DFT results

- BaPbSnBi in Pmmm: r²SCAN+rVV10 theoretical density 8.68 g/cc, signed distance to the hull of all other phases (positive above) 90 meV per atom, cohesive energy (E_coh) 3.32 eV atom⁻¹, total density of states (TDOS) at EF 0.61 per eV per atom
- Zr2V12P7 in P-6: DFT-PBEsol theoretical density 6.11 g/cc, total density of states (TDOS) at EF 0.59 per eV per atom
- Sc2WO6 in No. 150: DFT-r2SCAN theoretical density 5.84 g/cc, signed distance to the hull of all other phases (positive above) -9 meV per atom, cohesive energy (E_coh) 6.88 eV atom⁻¹
- PbGaO(PO4) in No. 19: DFT-r2SCAN theoretical density 6.05 g/cc, cohesive energy (E_coh) 4.99 eV atom⁻¹
- delafossite copper gallium oxide in No. 166: DFT-r2SCAN theoretical density 6.30 g/cc, signed distance to the hull of all other phases (positive above) -15 meV per atom, cohesive energy (E_coh) 4.61 eV atom⁻¹ [measured: density = 6.034 g/cm³ (X-ray)]
- TiMo2 in No. 139: r²SCAN+D4 theoretical density 8.51 g/cc, signed distance to the hull of all other phases (positive above) -19 meV per atom, total density of states (TDOS) at EF 0.70 per eV per atom
- InThI in No. 129: r²SCAN+rVV10 theoretical density 8.63 g/cc, cohesive energy (E_coh) 4.13 eV atom⁻¹, total density of states (TDOS) at EF 0.472 per eV per atom
- HfTaHg5Te in No. 129: r²SCAN+rVV10 theoretical density 12.63 g/cc, cohesive energy (E_coh) 2.84 eV atom⁻¹, total density of states (TDOS) at EF 0.35 per eV per atom
- KY(TeO3)2 in No. 62: DFT-r2SCAN theoretical density 4.52 g/cc, signed distance to the hull of all other phases (positive above) -27 meV per atom, cohesive energy (E_coh) 4.69 eV atom⁻¹
- CoPdP in No. 129: DFT-r2SCAN theoretical density 8.75 g/cc, signed distance to the hull of all other phases (positive above) -60 meV per atom, cohesive energy (E_coh) 4.62 eV atom⁻¹, total density of states (TDOS) at EF 0.23 per eV per atom
- SmThN2Br in Cmcm: DFT-r2SCAN theoretical density 7.29 g/cc, signed distance to the hull of all other phases (positive above) 97 meV per atom
- CsSn2Br5 in No. 46: r²SCAN+rVV10 theoretical density 4.71 g/cc, cohesive energy (E_coh) 3.07 eV atom⁻¹
- Hf3Ni3Sb4 in No. 220: r²SCAN+rVV10 theoretical density 10.88 g/cc, signed distance to the hull of all other phases (positive above) 26 meV per atom, cohesive energy (E_coh) 5.23 eV atom⁻¹
- CsBSe2 in C2/c: DFT-r2SCAN theoretical density 4.18 g/cc, signed distance to the hull of all other phases (positive above) 25 meV per atom, cohesive energy (E_coh) 3.77 eV atom⁻¹
- CaGd2Al2O7 in I4/mmm: DFT-r2SCAN theoretical density 6.53 g/cc, signed distance to the hull of all other phases (positive above) 15 meV per atom, cohesive energy (E_coh) 6.60 eV atom⁻¹
- CsPbSb in No. 44: DFT-r2SCAN theoretical density 5.91 g/cc, signed distance to the hull of all other phases (positive above) 19 meV per atom, cohesive energy (E_coh) 2.47 eV atom⁻¹
- Rb2PdP2 in No. 63: r²SCAN+rVV10 theoretical density 4.01 g/cc, signed distance to the hull of all other phases (positive above) -93 meV per atom, cohesive energy (E_coh) 3.26 eV atom⁻¹
- Na4SrAs2 in No. 166: r²SCAN+rVV10 theoretical density 3.12 g/cc, signed distance to the hull of all other phases (positive above) 38 meV per atom, cohesive energy (E_coh) 2.53 eV atom⁻¹
- strontium metaniobate (SrNb2O6) in No. 162: DFT-r2SCAN theoretical density 4.73 g/cc, signed distance to the hull of all other phases (positive above) 34 meV per atom, cohesive energy (E_coh) 6.62 eV atom⁻¹ [measured: SrNb2O6 (monoclinic, P21/c): density = 5.11 g/cm³ (298 K)]
- BaNi2Si2 in No. 139: DFT-r2SCAN theoretical density 5.31 g/cc, signed distance to the hull of all other phases (positive above) 77 meV per atom, cohesive energy (E_coh) 4.65 eV atom⁻¹, total density of states (TDOS) at EF 0.47 per eV per atom
- BaMgB2O5 in No. 5: DFT-r2SCAN theoretical density 3.70 g/cc, signed distance to the hull of all other phases (positive above) 23 meV per atom, cohesive energy (E_coh) 6.28 eV atom⁻¹
- PdPb2 in No. 225: DFT-PBEsol theoretical density 11.56 g/cc, total density of states (TDOS) at EF 0.48 per eV per atom
- MgAlGe in No. 129: DFT-r2SCAN theoretical density 3.71 g/cc, signed distance to the hull of all other phases (positive above) 135 meV per atom, cohesive energy (E_coh) 3.12 eV atom⁻¹, total density of states (TDOS) at EF 0.33 per eV per atom
- NaOH·2H2O in Pmm2: r²SCAN+rVV10 theoretical density 1.83 g/cc, cohesive energy (E_coh) 3.52 eV atom⁻¹